r2SCAN meta-GGA predicts that a neutral vacancy on the carbon sublattice (V(C)) (site 2 of 3) in Zr3Ta2C5 (zirconium tantalum carbide) in C2/m (calculated in a cell of 30 atoms) has a mean radial shift ⟨Δr⟩ of the defect's first neighbours (negative if inward) of 0.122 Å and a largest host-atom relaxation distance of 0.170 Å.
DFT (PBEsol) gives a neutral vacancy on the silicon sublattice (V(Si)) in CSi2O6 in C2 (calculated in a cell of 36 atoms) a mean radial shift ⟨Δr⟩ of the defect's first neighbours (negative if inward) of -0.127 Å and a largest host-atom relaxation distance of 0.336 Å.
DFT (PBEsol) predicts that a neutral Co vacancy in spinel CoCr2O4 in Fd-3m (28-atom cell) has a mean radial shift ⟨Δr⟩ of the defect's first neighbours (negative if inward) of 0.142 Å and a largest host-atom relaxation distance of 0.144 Å.
r2SCAN meta-GGA predicts that neutral antisite arsenic on the phosphorus sublattice (As(P)) (site 1 of 2) in Ga3P2As in P3m1 (calculated in a cell of 24 atoms) has a mean radial shift ⟨Δr⟩ of the defect's first neighbours (negative if inward) of 0.054 Å and a largest host-atom relaxation distance of 0.071 Å.
r2SCAN meta-GGA predicts that neutral antisite iridium on the silicon sublattice (Ir(Si)) (6-fold site) in TiIrSi2 (titanium iridium silicide) in P21/m (calculated in a cell of 32 atoms) has a mean radial shift ⟨Δr⟩ of the defect's first neighbours (negative if inward) of 0.183 Å and a largest host-atom relaxation distance of 0.598 Å.
DFT (PBEsol) gives a neutral O vacancy (next to 2 Zr) in Pb2ZrTiO6 in Amm2 (30-atom cell) a mean radial shift ⟨Δr⟩ of the defect's first neighbours (negative if inward) of 0.037 Å and a largest host-atom relaxation distance of 0.154 Å.
DFT (PBEsol) gives a neutral vacancy on the lutetium sublattice (V(Lu)) (6-fold site) in GaLuO3 (gallium lutetium oxide) in Cm (calculated in a cell of 30 atoms) a mean radial shift ⟨Δr⟩ of the defect's first neighbours (negative if inward) of 0.195 Å and a largest host-atom relaxation distance of 0.369 Å.
DFT-LDA gives a neutral vacancy on the oxygen sublattice (V(O)) (next to 2 Mg and 2 Pt) in Mg2PtO4 (magnesium platinum oxide) in Imma (calculated in a cell of 28 atoms) a mean radial shift ⟨Δr⟩ of the defect's first neighbours (negative if inward) of -0.007 Å and a largest host-atom relaxation distance of 0.100 Å.
DFT (PBEsol) predicts that a neutral As vacancy in In3PAsSb in P3m1 (24-atom cell) has a mean radial shift ⟨Δr⟩ of the defect's first neighbours (negative if inward) of -0.381 Å and a largest host-atom relaxation distance of 1.319 Å.
DFT (PBEsol) gives a neutral vacancy on the iron sublattice (V(Fe)) in tetrataenite (NiFe) (calculated in a cell of 32 atoms) a mean radial shift ⟨Δr⟩ of the defect's first neighbours (negative if inward) of -0.028 Å and a largest host-atom relaxation distance of 0.056 Å.
DFT-LDA gives a neutral Te vacancy (next to 2 Hg and 2 Zn) in CdHg2Zn2Te5 in Cm (30-atom cell) a mean radial shift ⟨Δr⟩ of the defect's first neighbours (negative if inward) of -0.186 Å and a largest host-atom relaxation distance of 0.895 Å.
DFT (PBEsol) gives a neutral vacancy on the oxygen sublattice (V(O)) (next to 1 Ge, 1 Si and 1 Sn) in Ge2SnSiO8 in Immm (calculated in a cell of 36 atoms) a mean radial shift ⟨Δr⟩ of the defect's first neighbours (negative if inward) of -0.073 Å and a largest host-atom relaxation distance of 0.533 Å.
DFT (PBE) gives a neutral vacancy on the tantalum sublattice (V(Ta)) in M'-YTaO4 (calculated in a cell of 24 atoms) a mean radial shift ⟨Δr⟩ of the defect's first neighbours (negative if inward) of 0.194 Å and a largest host-atom relaxation distance of 0.336 Å.
DFT (PBEsol) gives a neutral Ca vacancy (next to 6 Ge) in CaGaGe in P63/mmc (36-atom cell) a mean radial shift ⟨Δr⟩ of the defect's first neighbours (negative if inward) of -0.040 Å and a largest host-atom relaxation distance of 0.095 Å.
DFT (PBEsol) gives a neutral Co-on-Hf antisite in HfCoNiSi2 in C2/m (30-atom cell) a mean radial shift ⟨Δr⟩ of the defect's first neighbours (negative if inward) of -0.002 Å and a largest host-atom relaxation distance of 0.065 Å.
DFT (PBE) gives a neutral N vacancy (next to 4 Sc and 2 Y) in YSc4N5 in C2/m (30-atom cell) a mean radial shift ⟨Δr⟩ of the defect's first neighbours (negative if inward) of 0.082 Å and a largest host-atom relaxation distance of 0.119 Å.
DFT (PBE) predicts that neutral antisite sulfur on the selenium sublattice (S(Se)) in Zn2Hg2S3Se in Pmm2 (calculated in a cell of 32 atoms) has a mean radial shift ⟨Δr⟩ of the defect's first neighbours (negative if inward) of -0.086 Å and a largest host-atom relaxation distance of 0.105 Å.
DFT (PBEsol) gives neutral antisite barium on the sodium sublattice (Ba(Na)) (site 3 of 3) in intermetallic KNa4Ba in P-6m2 (calculated in a cell of 36 atoms) a mean radial shift ⟨Δr⟩ of the defect's first neighbours (negative if inward) of 0.154 Å and a largest host-atom relaxation distance of 0.167 Å.
DFT (PBEsol) predicts that neutral antisite tellurium on the sulfur sublattice (Te(S)) in Cd3HgSTe3 in P3m1 (calculated in a cell of 32 atoms) has a mean radial shift ⟨Δr⟩ of the defect's first neighbours (negative if inward) of 0.195 Å and a largest host-atom relaxation distance of 0.248 Å.
DFT (PBEsol) gives a neutral vacancy on the antimony sublattice (V(Sb)) (site 3 of 4) in Ga3Al2AsSb4 in Cm (calculated in a cell of 30 atoms) a mean radial shift ⟨Δr⟩ of the defect's first neighbours (negative if inward) of -0.333 Å and a largest host-atom relaxation distance of 1.268 Å.
r2SCAN meta-GGA gives a neutral vacancy on the phosphorus sublattice (V(P)) (site 4 of 6) in TaNbP2 (tantalum niobium phosphide) in Cm (calculated in a cell of 36 atoms) a mean radial shift ⟨Δr⟩ of the defect's first neighbours (negative if inward) of 0.016 Å and a largest host-atom relaxation distance of 0.053 Å.
DFT (PBEsol) gives a neutral vacancy on the indium sublattice (V(In)) in InAlNSb in P3m1 (calculated in a cell of 36 atoms) a mean radial shift ⟨Δr⟩ of the defect's first neighbours (negative if inward) of 0.527 Å and a largest host-atom relaxation distance of 0.528 Å.
DFT (PBE) predicts that a neutral As vacancy in GaAlNAs in P3m1 (36-atom cell) has a mean radial shift ⟨Δr⟩ of the defect's first neighbours (negative if inward) of -0.177 Å and a largest host-atom relaxation distance of 0.430 Å.
r2SCAN+D3(BJ) gives a neutral vacancy on the indium sublattice (V(In)) (4-fold site) in In2GaS4 (indium gallium sulfide) in P3m1 (calculated in a cell of 28 atoms) a mean radial shift ⟨Δr⟩ of the defect's first neighbours (negative if inward) of -0.263 Å and a largest host-atom relaxation distance of 0.452 Å.
DFT-LDA gives a neutral vacancy on the nitrogen sublattice (V(N)) (site 1 of 5) in HfZr3TiN5 (hafnium zirconium titanium nitride) in R3m (calculated in a cell of 40 atoms) a mean radial shift ⟨Δr⟩ of the defect's first neighbours (negative if inward) of 0.037 Å and a largest host-atom relaxation distance of 0.038 Å.
DFT (PBEsol) predicts that neutral antisite arsenic on the gallium sublattice (As(Ga)) in GaAl2PAs2 in P3m1 (calculated in a cell of 24 atoms) has a mean radial shift ⟨Δr⟩ of the defect's first neighbours (negative if inward) of 0.121 Å and a largest host-atom relaxation distance of 0.143 Å.
DFT (PBE) predicts that a neutral vacancy on the silicon sublattice (V(Si)) (site 1 of 2) in HfZrSi2O8 in I-4 (calculated in a cell of 24 atoms) has a mean radial shift ⟨Δr⟩ of the defect's first neighbours (negative if inward) of 0.212 Å and a largest host-atom relaxation distance of 0.223 Å.
DFT (PBEsol) gives a neutral vacancy on the aluminum sublattice (V(Al)) (site 3 of 3) in GaAl3O6 (gallium aluminum oxide) in Cm (calculated in a cell of 30 atoms) a mean radial shift ⟨Δr⟩ of the defect's first neighbours (negative if inward) of 0.235 Å and a largest host-atom relaxation distance of 0.405 Å.
DFT (PBE) predicts that neutral antisite germanium on the silicon sublattice (Ge(Si)) (site 2 of 5) in Si5GeN8 in Pm (calculated in a cell of 42 atoms) has a mean radial shift ⟨Δr⟩ of the defect's first neighbours (negative if inward) of 0.086 Å and a largest host-atom relaxation distance of 0.098 Å.
DFT (PBEsol) predicts that a neutral vacancy on the scandium sublattice (V(Sc)) in Sc2MgO4 (scandium magnesium oxide) in Fd-3m (calculated in a cell of 28 atoms) has a mean radial shift ⟨Δr⟩ of the defect's first neighbours (negative if inward) of 0.232 Å and a largest host-atom relaxation distance of 0.259 Å.
DFT (PBEsol) gives a neutral vacancy on the aluminum sublattice (V(Al)) in AlBN2 in P-4m2 (calculated in a cell of 64 atoms) a mean radial shift ⟨Δr⟩ of the defect's first neighbours (negative if inward) of 0.035 Å and a largest host-atom relaxation distance of 0.143 Å.
rev-vdW-DF2 predicts that a neutral W vacancy in WMoS2Te2 in P3m1 (24-atom cell) has a mean radial shift ⟨Δr⟩ of the defect's first neighbours (negative if inward) of -0.014 Å and a largest host-atom relaxation distance of 0.335 Å.